r2SCAN meta-GGA run on Ga12 La2 Ni1 in P4/nbm, No. 125, (100) surface plane, terminated by 4 Ga, with 2 Ga beneath finished: work function = 4.2 eV
HSE06 hybrid DFT run on Ca3 S2 Se1 in P-3m1, No. 164, (10-11) surface plane, terminated by a half layer of Ca, with S, Ca and Se beneath, from the bulk band edges finished: electron affinity = 1.8 eV